DFT results

We ran DFT (PBE) on the (100) surface of ferroselite (FeSe2) (7.0 Å film) (remark: doubtful: it includes the strain energy of another functional's geometry) and found that its surface energy is 1.72 J/m². When the (001) surface of Fe2CoPt in Cmcm (4.1 Å film) is calculated with WC (remark: doubtful: it includes the strain energy of another functional's geometry), the surface energy is 2.26 J/m². When the (010) surface of MgHf2O5 in Cmcm (10.4 Å film) is calculated with r2SCAN meta-GGA (remark: doubtful: it includes the strain energy of another functional's geometry), the surface energy is 1.89 J/m². We ran PET-OMat-S (machine-learned potential) on the (11-20) surface of HfWC in P3m1 (4.6 Å film) and found that its surface energy is 2.74 J/m². When the (010) surface of TaNbP2 in Pmm2 (5.0 Å film) is calculated with SevenNet-0 (machine-learned potential), the surface energy is 2.10 J/m². When the (010) surface of β-WP2 (5.6 Å film) is calculated with PET-MAD-S 1.6 (machine-learned potential), the surface energy is 1.22 J/m². We ran MACE-MPA-0 (machine-learned potential) on the (001) surface of rock-salt PbS in Fm-3m (11.7 Å film) and found that its surface energy is 0.14 J/m². When the (100) surface of ZrTiPt2Si2 in Pmn21 (7.7 Å film) is calculated with PET-OMat-S (machine-learned potential), the surface energy is 2.10 J/m². When the (100) surface of GaAl2As3 in I-4m2 (4.1 Å film) is calculated with MACE-MPA-0 (machine-learned potential), the surface energy is 0.60 J/m². We ran DFT-LDA on the (010) surface of Cu3In2AlO6 in C2/m (4.8 Å film) (remark: doubtful: it includes the strain energy of another functional's geometry) and found that its surface energy is 1.28 J/m². We ran AM05 on the (010) surface of WMoSi4 in Cmmm (3.9 Å film) (remark: doubtful: it includes the strain energy of another functional's geometry) and found that its surface energy is 2.76 J/m². We ran PET-OMAD-S (machine-learned potential) on the (11-20) surface of TiWC in P3m1 (4.5 Å film) and found that its surface energy is 3.48 J/m². When the (001) surface of HfTiO4 in P21/c (7.8 Å film) is calculated with MACE-MPA-0+D3(BJ) (machine-learned potential), the surface energy is 1.46 J/m². When the (11-20) surface of GeSiCSn in R3m (11.2 Å film) is calculated with SevenNet-l3i5 (machine-learned potential), the surface energy is 0.87 J/m². When the (110) surface of Heusler VMn2Al (8.1 Å film) is calculated with DFT-LDA (remark: doubtful: it includes the strain energy of another functional's geometry), the surface energy is 2.96 J/m². When the (010) surface of W3Mo in P21/m (6.7 Å film) is calculated with EAM (force field), the surface energy is 2.46 J/m². When the (110) surface of half-Heusler ScNiSb (6.4 Å film) is calculated with PBEsol+U (remark: doubtful: it includes the strain energy of another functional's geometry), the surface energy is 1.57 J/m². We ran DFT (PBE) on the (11-20) surface of SnSi3C2Ge2 in P3m1 (9.1 Å film) and found that its surface energy is 0.68 J/m². When the (100) surface of C54 TiGe2 in Fddd (3.7 Å film) is calculated with revPBE (remark: doubtful: it includes the strain energy of another functional's geometry), the surface energy is 1.27 J/m². When InP (F-43m) is measured, the surface energy is 0.86 J/m² ((110) face, fracture surface energy). We ran revPBE+D3(BJ) on the (10-10) surface of wurtzite InP in P63mc (14.6 Å film) (remark: doubtful: it includes the strain energy of another functional's geometry) and found that its surface energy is 0.83 J/m². We ran PBE+D3(BJ) on the (100) surface of RbGeCl3 in P21/m (5.5 Å film) (remark: doubtful: it includes the strain energy of another functional's geometry) and found that its surface energy is 0.21 J/m². When the (010) surface of Si5C2Ge3 in Cm (7.1 Å film) is calculated with DFT-LDA (remark: doubtful: it includes the strain energy of another functional's geometry), the surface energy is 1.11 J/m². When the (10-10) surface of anti-CdI2-type Ta2C (13.4 Å film) is calculated with r2SCAN meta-GGA, the surface energy is 3.91 J/m². We ran DFT (PBEsol) on the (11-20) surface of InGaN2 in R-3m (7.8 Å film) and found that its surface energy is 1.68 J/m². When the (111) surface of RhAl3 in Pm-3m (17.7 Å film) is calculated with WC (remark: doubtful: it includes the strain energy of another functional's geometry), the surface energy is 0.69 J/m². When the (110) surface of zincblende AlN (10.8 Å film) is calculated with r2SCAN meta-GGA (remark: doubtful: it includes the strain energy of another functional's geometry), the surface energy is 2.53 J/m². When the (100) surface of Ru2Si in Pnma (10.5 Å film) is calculated with DFT (PBEsol), the surface energy is 2.86 J/m². We ran DFT (PBE) on the (010) surface of Ta2VW3 in Cmmm (4.5 Å film) (remark: doubtful: it includes the strain energy of another functional's geometry) and found that its surface energy is 2.88 J/m². When the (001) surface of ZrHfO4 in P2/c (10.6 Å film) is calculated with DFT (PBEsol), the surface energy is 1.29 J/m². We ran DFT-LDA on the (110) surface of tetragonal LaC2 (16.8 Å film) and found that its surface energy is 0.78 J/m². We ran PBEsol+D3(BJ) on the (11-20) surface of KSr2AsI2 in P-6m2 (4.5 Å film) (remark: doubtful: it includes the strain energy of another functional's geometry) and found that its surface energy is 0.55 J/m². When the (010) surface of NbWMo2 in Cmm2 (4.5 Å film) is calculated with PET-MAD-S 1.6 (machine-learned potential), the surface energy is 2.81 J/m².